Calculated properties

Formula & Space group & System & Method & Remark & Result \\
\hline
HfTa2WC4 & R3m & V substituting for Hf (site 1 of 2), 16.7% V & r2SCAN meta-GGA & - & lattice constant a 3.156 Å; lattice constant c 61.82 Å; mean distance from the doped site to its 6 nearest neighbours 2.230 Å; change in volume per atom -0.738 % \\
ordered Fe$_3$Al$_{1.5}$In$_{0.5}$Si$_3$ & P1 & - & SevenNet-0 (machine-learned potential) & - & volume 12.6 Å³ per atom \\
BaLa4 & I4/mmm & (101) surface, 7.3 Å film & HSE06 hybrid DFT & doubtful: it includes the strain energy of another functional's geometry & surface energy 0.66 J/m² \\
GaAl4P2Sb3 & Cm & (010) surface, 6.2 Å film & r2SCAN+rVV10 & - & calculated band gap 0.40 eV \\
Mg2In9Ga & P4/mmm & - & HSE06 hybrid DFT & - & density of states within about 0.4 eV of the Fermi level 0.414 states/eV per atom \\
BiTeSe$_4$ & P2/m & ultrathin sheet, 1L & rVV10 & - & density of states within about 0.2 eV of the Fermi level 0.633 states/eV per atom \\
TaCoSi & Pnma & neutral Co-on-Si antisite, 24-atom cell & HSE06 hybrid DFT & - & density of states within about 0.4 eV of the Fermi level 0.315 states/eV per atom \\
Pd$_8$InSn$_2$ & Immm & - & r2SCAN meta-GGA & - & lattice constant a 4.133 Å; lattice constant b 7.331 Å; lattice constant c 12.20 Å; density 10.82 g/cm³; mean distance to the nearest neighbour 2.716 Å; shortest distance between two atoms 2.681 Å \\